Formula, Space group, Method, L*, CIE a*, CIELAB yellow-blue coordinate b*, C*ab
BiCoPdO6, P-31c, r²SCAN+U, 56, 0.00, -6, 6
Pd7ZnP2, I4/mmm, r²SCAN, 79, 3, 5, 6
Sr2Au2In, P4/mbm, r²SCAN, 77, 1, 0.00, 2
BaPdAs, P63/mmc, r²SCAN+rVV10, 73, -4, 7, 8